First-principles data

| compound | space group | case | theory | remark | ΔEf [eV/atom] |
|---|---|---|---|---|---|
| tetragonal Hf2BiNaO6 | P4mm | - | DFT (r2SCAN) | - | -2.9 |
| orthorhombic Ca3GeSe4 | Pmmm | - | DFT (PBEsol) | - | -1.6 |
| orthorhombic Na3Cl2Br | Immm | - | SCAN | doubtful: it includes the strain energy of another functional's geometry | -2.0 |
| orthorhombic Ta2HfSi6 | C222 | - | LAK | doubtful: it includes the strain energy of another functional's geometry | -0.4 |
| ScNbCS | R3m | - | DFT (PBEsol) | - | -1.2 |
| Hf2Sn2S3Se5 | - | sheet | DFT (LDA) | doubtful: it includes the strain energy of another functional's geometry | -0.9 |
| orthorhombic nickel germanide | Pnma | - | DFT (r2SCAN) | doubtful: it includes the strain energy of another functional's geometry | -0.3 |
| trigonal GaAlYN3 | P3m1 | - | DFT (PBE) | doubtful: it includes the strain energy of another functional's geometry | -0.8 |